DFT results

At the r²SCAN+rVV10 level, the reaction [C2H3O2]* + HfCp2Cl2 → Cl* + [C2H3O2]Hf(C5H5)2Cl (HfCp2Cl2 = dichlorobis(cyclopentadienyl)hafnium) at a full inhibitor layer of acetic acid (bound by AcOH + OH* → C2H3O2* + H2O; 3.4 per nm²), less one molecule per cell, on amorphous SiO<sub>2</sub> with 4.1×10¹⁴ OH/cm² (simulation cell cross-section 1.45 nm²) (remark: one patch of a glass that a learned potential made; the slab has a lower form) shows an atoms-in-molecules (AIM) charge of the reacting Si atom at the transition state of 3.25 e, an atoms-in-molecules (AIM) charge of the reacting O atom at the transition state of -1.31 e, an atoms-in-molecules (AIM) charge of the reacting Hf atom at the transition state of 2.30 e and an atoms-in-molecules (AIM) charge of the reacting Cl atom at the transition state of -0.74 e.

According to r²SCAN+rVV10, the reaction Mo(CO)6 → MoC6O6(NH2)* (in which the surface's Si-N bond parts, with what it took from the surface in brackets) at a full inhibitor layer of 1,2,4-triazole (bound by triazole + NH2* → C2H2N3* + NH3; 3.4 per nm²), less one molecule per cell, on a-Si<sub>3</sub>N<sub>4</sub> with 4.3 NH<sub>2</sub>/nm² and 4.3 NH/nm² (simulation cell cross-section 1.16 nm²) (remark: one patch of a glass that a learned potential made; the slab has a lower form) has an atoms-in-molecules (AIM) charge of the reacting Si atom at the transition state of 3.17 e, an atoms-in-molecules (AIM) charge of the reacting N atom at the transition state of -1.67 e, an atoms-in-molecules (AIM) charge of the reacting C atom at the transition state of 0.90 e and an atoms-in-molecules (AIM) charge of the reacting O atom at the transition state of -1.30 e.